First-principles data

GeBi2Te4 [R-3m], two-dimensional (2D) nanosheet, 2 monolayers by rev-vdW-DF2 → ionization potential 5.0 eV
4H-SnS2 [P63mc], two-dimensional (2D) nanosheet, 4 monolayers by SCAN → ionization potential 6.9 eV [experiment: SnS2 (P-3m1): ionisation energy = 6.44 eV (single crystal, 300 K, slight surface contamination, possible band bending, XPS)]